DFT results

DFT-r2SCAN gives a Ga atom (with a share of the trapped electrons; neighbours O at 1.91, 1.92 and 1.96 Å; nearest metal Zn at 2.49 Å; 1.54 Å from the defect) at an O vacancy with one H 2.9 Å away (charge -1; as H on metal; the missing O was bonded to 1 Ga and 2 Zn; the metals nearest to the vacant site are Ga at 1.5 Å, Zn at 1.7 Å, Zn at 1.8 Å, Zn at 2.7 Å and Ga at 3.3 Å) in amorphous In-Ga-Zn-O (In:Ga:Zn = 1:3:6) (remark: not checked against measurements; a learned potential made the glass; metals trap two of the electrons, and in HSE06 such forms are almost never as stable as charge +1; without the cell's charged background, about 0.2 eV higher per unit of positive charge; with the core hole its sign may differ) an initial-state Ga 1s binding energy relative to the average for gallium in the defect-free film of 0.09 eV and an initial-state Ga 1s core-level shift (CLS) from the same atom's binding energy in the pristine structure of 0.14 eV.

harmonic transition-state theory on rev-vdW-DF2 predicts that the reaction Rh(cyclo[CH2CHCHCHCHCH])(MeCp)* → Rh(MeCp)* + cyclo[CH2CHCHCHCHCH]* on Rh(100) (remark: this method missed its lab check on barriers; a bond is so stretched that an adsorbate may be little more than its pieces; the barrier may be too low, as DFT didn't follow the whole path) has a log10(k$_f$/s⁻¹) at 200 °C of 8.8, a log10(k$_f$/s⁻¹) at 300 °C of 9.5 and a log10(k$_f$/s⁻¹) at 400 °C of 9.9.

RPBE ΔSCF on r²SCAN+rVV10 geometries gives a Zr atom (bonded to 4 N, and to N of the surface) of intact adsorbed Zr(NEtMe)4 on clean cubic TaN(100) in a distorted geometry (0.65 nm⁻² coverage) (remark: not checked against measurements; the thin slab distorts; the surface is metastable, as it has a lower form; the slab is probably too thin, so it may be 0.4 eV off; less sure for a transition metal in a compound) a core-level Zr 3d5/2 binding-energy shift (relative to Zr bonded to 4 N in gaseous Zr(NEtMe)4, after adding the adsorbate-free surface's work function) of -1.38 eV.

BEEF-vdW on rev-vdW-DF2 geometries gives an ordered monolayer of the carboxylic acid C13H26O2 (R-COOH → RCOO* + H*, R = dodecyl, H* on a surface anion) on bare tetragonal SrTiO3(001), TiO2-ended (1-molecule cell, 3.3 molecules/nm²) (remark: this kind of calculation missed its lab check; such changes were mostly too negative) a WF shift vs. uncoated substrate (flat-band vacuum-level step) of -0.89 eV.

DFT-r2SCAN gives Ir on Nb's site in ferroelectric LiNbO3 (space group R3c) a net atomic charge of Ir from Bader analysis, defect charge state +4 of 2.69 e, a net atomic charge of Ir from Bader analysis, defect charge state +3 of 2.58 e, a net atomic charge of Ir from Bader analysis, defect charge state +2 of 2.46 e, a net atomic charge of Ir from Bader analysis, defect charge state +1 of 2.33 e, a net atomic charge of Ir from Bader analysis, defect charge state 0 of 2.13 e and a net atomic charge of Ir from Bader analysis, defect charge state -1 of 1.90 e.

DFT-HSE06 gives the N$_{P}$-H$_{i}$ complex in zinc-blende gallium(III) phosphide (charge 0, spin 1/2, about C3v symmetry, nucleus: H with 1 N at 1.04 Å, part of the defect, 2.12 Å from the atom with the most spin) a weakest principal component of the ¹H hyperfine interaction of 17.1 MHz, an intermediate-magnitude principal value of the ¹H hyperfine tensor of -57.1 MHz and a largest-magnitude principal value of the ¹H hyperfine tensor of -57.1 MHz.

DFT-r2SCAN predicts that Cd diffusing by the vacancy mechanism in tantalum monocarbide (TaC) (space group Fm$\bar{3}$m, cubic) (substitutional on the Ta site, paired with V_Ta) has a cadmium Bader net charge in the minimum-energy state of 0.99 e, a magnetic moment of Cd in the lowest-energy state of 0 Bohr magnetons, a relaxation volume in the lowest-energy state of 2.3 Å³ and a nearest cadmium-carbon separation in the lowest-energy state of 2.32 Å.

r²SCAN+rVV10 predicts that a surface O atom (bonded to 3 Hf, and to Ga of the adsorbate; 3.2 Å below the adsorbate-free surface's top heavy atom) beside intact adsorbed GaMe3 on amorphous HfO$_2$ surface with F at an areal density of 6.7 atoms/nm² (0.84 nm⁻² coverage) (remark: one small patch, and a learned potential made the glass; the surface is metastable, as it has a lower form) has a smallest bond length d(O–Hf) of 2.13 Å, a maximum O–Hf bond length of 2.20 Å and a substrate–adsorbate bond distance d(O–Ga) of 2.12 Å.

LAK on r²SCAN geometries predicts that an O atom (bonded to 4 Ga; to 3 Ga without the defect; 3.50 Å from the defect) at an O vacancy (charge +2; the missing O was bonded to 3 Ga; nearest metals Ga at 1.9 Å, Ga at 1.9 Å, Ga at 2.1 Å, Ga at 3.2 Å and Zn at 3.5 Å) in amorphous gallium zinc oxide with an atomic Ga:Zn ratio of 2:1 (remark: such values missed their lab check; a learned potential made the glass; includes a lasting rearrangement of the glass) has a ¹⁷O quadrupole coupling constant (C_Q) of 3.50 MHz.

r²SCAN on PBEsol geometries gives a random distribution of interstitial oxygen in titanium disilicide (TiSi$_2$) (space group Cmcm, orthorhombic) (12.1 per 100 lattice sites, begun on the site that a later DFT search found) an electronic density of states at the Fermi energy, N(E$_F$) of 0.33 states/(eV atom).

HSE06-D3//r²SCAN+rVV10 predicts that B$_2$H$_6$ adsorbed on the clean β-Si$_3$N$_4$(0001) surface (molecularly adsorbed at 0.67 per nm²) (remark: not checked against measurements; the surface is metastable, as it has a lower form; at best metastable, as a reacted form is lower in r2SCAN+rVV10) has an E$_{ads}$ (negative for stable adsorption) of -0.90 eV.

ωB97M-V/SMD//B3LYP-D4 gives the aqueous cleavage of the Si-Si bond of SiF3-SiH2F (a cluster model of silicon) by F⁻ (3 further explicit waters, etchant at 1 mol/L, associative path) (remark: this method missed its lab check; rough, as its top isn't a saddle) a ΔG‡ at 25 °C (maximum rise in G from the reactants or any prior minimum) of 76.7 kJ mol⁻¹, a base-10 logarithm of the per-bond Eyring rate in s⁻¹ at 25 °C and an etchant concentration of 1 mol L⁻¹ of -0.6 and a log_10 of the second-order transition-state theory rate constant per bond in M⁻¹ s⁻¹ (25 °C, dilute limit) of 6.2.

DFT-r2SCAN predicts that an O atom (bonded to 1 In and 3 Zn; to 1 In and 4 Zn without the defect; 2.29 Å from the defect) at an O vacancy (charge +2; the missing O was bonded to 4 Zn; nearest metals Zn at 1.9 Å, Zn at 1.9 Å, Zn at 2.1 Å, Zn at 2.3 Å and Zn at 3.4 Å) in amorphous indium zinc oxide with an atomic In:Zn ratio of 1:5 (remark: such values missed their lab check; a learned potential made the glass; includes a lasting rearrangement of the glass; the sign means little, as η is near 1) has a ¹⁷O quadrupole coupling constant (C_Q) of -2.86 MHz and a η (EFG) of 0.92.

HSE06-D3(BJ)//r²SCAN+rVV10 gives the reaction OH* + tBuOH → OtBu* + H2O (surface group's replacement) on OH-terminated α-cristobalite SiO$_2$(101) with 4.9 OH nm⁻² as single silanols (simulation box cross-sectional area: 1.63 nm2) (remark: not checked against measurements) an E$_{ads}$ before reaction (negative = bound) of -0.94 eV, an energy of the separated products relative to the separated reactants of -0.17 eV, a reaction energy from separated reactants to separated products at the most favorable site found of -0.25 eV, an energy change on going from infinitely separated reactants to surface-bound products, before any desorb of -0.78 eV and an energy cost of releasing the product molecule from the surface into the gas phase of 0.60 eV.

HSE06 on r²SCAN geometries predicts that an O atom (bonded to 1 In and 2 Zn; 2.44 Å from the defect) at interstitial H (charge +1; as a hydroxyl; nearest metals In at 2.6 Å, In at 2.6 Å, Zn at 2.7 Å, Zn at 2.7 Å and In at 3.0 Å) in amorphous In-Ga-Zn oxide (In:Ga:Zn = 5:1:6) (remark: such values missed their lab check; a learned potential made the glass) has a ¹⁷O quadrupole coupling constant (C_Q) of -2.66 MHz.

HSE06-D3(BJ)//r²SCAN+rVV10 gives the etch step (*Ge)GeH(OH)2 → *GeH + Ge(OH)2(g) (Ge(OH)2 leaving) on H-terminated Ge(111) (one H per surface Ge atom) (simulation box with 1.25 nm² in-plane area) (remark: its k-points omit Γ, so the gap may be too wide) a bottom of the slab's unoccupied states relative to vacuum at the end of the step, with any evolved gas removed of -3.05 eV.

r²SCAN-D4/SMD//B3LYP-D4 predicts that neutral Al–N bond hydrolysis in Al(OH)$_2$(H$_2$O)–NH$_2$ (AlN cluster model) in water (3 extra explicit H2O, pure water, hydrolysis reaction) (remark: this method missed its lab check; the metal has fewer neighbors than in many solids, so may react far more easily than its film; the metal may hold too few waters; ωB97M-V's barriers on metals are below measured ones) has a ΔG‡ at 25 °C (maximum rise in G from the reactants or any prior minimum) of 27.2 kJ mol⁻¹ and a log10 of the Eyring rate constant per bond (s⁻¹) in pure water at 25 °C of 8.0.

ωB97X-D3(BJ) predicts that gaseous ScH(iPr)2⁺ (doublet, cation of: hydridodiisopropylscandium) has a center–ligand internuclear distance R(Sc–H) of 1.794 Å, a shortest centre–ligand Sc–C bond distance of 2.061 Å, a longest centre–ligand distance r$_{max}$(Sc–C) of 2.408 Å, a C–Sc–C interatomic angle of 122 degrees, a minimum C-Sc-H angle of 118 degrees and a widest angle at scandium between Sc–C and Sc–H bonds of 120 degrees.

LDA on r²SCAN+rVV10 geometries gives a freestanding (110)-oriented rutile GeO$_2$ (P42/mnm) film 6 cation layers thick (2×1 lateral cell (36 Å²), no adsorbates, 1 substitutional Hf at Ge sites, dopants in the subsurface cation layer) (remark: not checked against measurements) a solution energy (taking up monoclinic HfO2 and giving off rutile GeO2) of 1.304 eV per Hf and an E$_{vac}$ offset change vs. undoped film (dopant-side face − far face) of -0.06 eV.

LAK with a full core hole on r²SCAN geometries predicts that an O atom (neighbours Ga at 1.86 Å (which has 4 O), Ga at 1.91 Å (4 O), Ga at 2.06 Å (5 O); 1.6 Å from the defect) at an O vacancy (charge +2; the missing O was bonded to 2 Ga and 1 Zn; nearest metals Ga at 2.0 Å, Ga at 2.1 Å, Zn at 2.5 Å, Ga at 3.6 Å and Zn at 3.7 Å) in amorphous gallium zinc oxide with an atomic Ga:Zn ratio of 5:1 (1 eV broadening, energies calibrated against the measured ZnO peak) (remark: such values missed their lab check; a learned potential made the glass) has a leading-edge position of the O K-edge XAS at σ$_{abs}$ = 0.25 Mb of 532.48 eV, an O K-edge XAS centroid (528–548 eV) of 538.50 eV, an O K-edge XAS peak position (1st of 3 peaks) of 533.6 eV, a photon energy of O K-edge absorption peak 2 of 3 of 540.8 eV and an O K-edge photoabsorption peak location (no. 3 of 3) of 545.5 eV.

r²SCAN on HSE06 geometries predicts that the P$_{Si}$-V$_{Zr}$ complex in zirconium orthosilicate (ZrSiO$_4$) (space group I4$_1$/amd, tetragonal) (charge 0, spin 1/2, about C1 symmetry, nucleus: Zr with 8 O at 1.97 to 2.38 Å, 2.38 Å from the atom with the most spin) (remark: this charge is never the stable one; the isotropic part lacks core polarization; in a test radical the isotropic part was over 25% off the all-electron value) has an axial hyperfine parameter b of ⁹¹Zr (defined by A∥ = a + 2b) of 0.41 MHz.

DFT-HSE06 gives interstitial K in cubic Sc2O3 (space group Ia-3) a shortest K–O bond length, q = +1 of 2.32 Å and a shortest K–O bond length, q = 0 of 2.32 Å.

r²SCAN+rVV10 gives a near-interfacial O_i defect in the a-HfO$_2$/single-layer MoS$_2$ heterostructure (3.7 Å from interface 2 in a-HfO$_2$, coordinated by 1 Hf and 1 O in the +1 charge state and by 3 Hf in the -2 charge state) (remark: one site in one model; shallow levels aren't counted; the defect moves or rebonds away from this site; its depth differs with its charge) a charge state of lowest formation energy for E$_F$ at the MoS$_2$ monolayer VBM of 0.00 e and a lowest-energy charge state when the Fermi level is at the conduction band edge of the MoS$_2$ monolayer of -2 e.

ωB97M-V/SMD//B3LYP-D4 gives W–O bond scission in WO$_2$(OH)-OWO$_2$OH, a molecular model of WO$_3$, via acidic hydrolysis with H$_3$O⁺ in water (no added explicit waters, c(etchant) = 1 mol dm⁻³, via hydrolysis) (remark: this method missed its lab check; the change with temperature is unreliable; rough, as its top isn't a saddle; the metal has fewer neighbors than in many solids, so may react far more easily than its film; the metal may hold too few waters; with so few waters the barrier may be far off; ωB97M-V's barriers on metals are below measured ones; forms with a further bridge, which can be much lower, were left out) a ΔG‡ at 80 °C (maximum rise in G from the reactants or any prior minimum) of 33.1 kJ mol⁻¹, a base-10 logarithm of the per-bond Eyring rate in s⁻¹ at 80 °C and an etchant concentration of 1 mol L⁻¹ of 8.0, a ΔG‡ at 160 °C (maximum rise in G from the reactants or any prior minimum) of 42.2 kJ mol⁻¹ and a base-10 logarithm of the per-bond Eyring rate in s⁻¹ at 160 °C and an etchant concentration of 1 mol L⁻¹ of 7.9.